When InAlPSb (Pmm2, No. 25) (at 1 GPa) is calculated with B3PW91, the theoretical smallest direct gap is 1.297 eV.
When wurtzite BeO (P63mc) (+1% uniaxial strain along [11-20]) is calculated with DD-r2SCANH, the theoretical smallest direct gap is 11.42 eV. In the lab, unstrained BeO (bromellite, P63mc) shows a band gap of 10.2 eV.
We ran HSE12s on In₂Al₂P₃As (P4̄m2, No. 115) and found that its theoretical smallest direct gap is 1.888 eV.
When InGaPAs (P3m1, No. 156) is calculated with HSE06, the theoretical smallest direct gap is 1.095 eV.
We ran PBEsol on Ba₂CuO₂F (R3̄m, No. 166) (-1% biaxial strain in the (0001) plane) and found that its theoretical smallest direct gap is 2.318 eV.
When SiGeO₄ (I4₁md, No. 109) is calculated with r2SCAN+rVV10, the theoretical smallest direct gap is 4.071 eV.
We ran HISS on Li₃NbSe₃Te (R3m, No. 160) and found that its theoretical smallest direct gap is 3.403 eV.
When RbLaIn₂Cl₆ (R3, No. 146) is calculated with HSE06, the theoretical smallest direct gap is 4.593 eV.